DFT results

Crystal & Space group & Functional & Result \\
\hline
Ba2Ni2ClF7 & P21/m & r²SCAN+U & mean phonon frequency (Ba) 99 cm-1; mean phonon frequency (Ni) 229 cm-1; mean phonon frequency (Cl) 169 cm-1; mean phonon frequency (F) 269 cm-1 \\
Ni$_{4}$O$_{9}$Ta$_{2}$ & P$\bar{3}$c1 & r²SCAN+U & mean phonon frequency (Ni) 217 cm-1; mean phonon frequency (Ta) 175 cm-1; mean phonon frequency (O) 458 cm-1 \\
O$_{6}$Ta$_{2}$V & C2/m & r²SCAN+U & mean phonon frequency (Ta) 189 cm-1; mean phonon frequency (V) 203 cm-1; mean phonon frequency (O) 459 cm-1 \\
C$_{3}$Sc$_{4}$ & I$\bar{4}$3d & r2SCAN & mean phonon frequency (Sc) 257 cm-1; mean phonon frequency (C) 455 cm-1 \\